Simulation summary

Compound, Case, Theory, Remark, Result
bare Ru(0001), "reaction Hf(NEtMe)4 → C12H31HfN4* + H* (by C-H scission; Hf(NEtMe)4 = tetrakis(ethylmethylamido)hafnium) at a full inhibitor layer of 3-hexyne (bound by hexyne → C6H9* + ½ H2; 3.2 per nm²), less one molecule per cell,, 1.57 nm² cell", r2SCAN+rVV10, an unconfirmed saddle, reacting C-H distance at the transition state 1.91 Å; reacting H-Ru distance at the transition state 1.70 Å; reacting C-Ru distance at the transition state 3.35 Å
bare W(110), "reaction Hf(NMe2)4 → C8H23HfN4* + H* (by C-H scission; Hf(NMe2)4 = tetrakis(dimethylamido)hafnium) at a full inhibitor layer of trimethoxy(propyl)silane (bound by Si(nPr)(OMe)3 → SiC5H13O2* + CH2O* + ½ H2; 2.0 per nm²), 1.48 nm² cell", r2SCAN+rVV10, "an unconfirmed saddle; the inhibitors move aside, over an unknown barrier", reacting C-H distance at the transition state 1.59 Å; reacting H-W distance at the transition state 1.83 Å; reacting C-W distance at the transition state 2.54 Å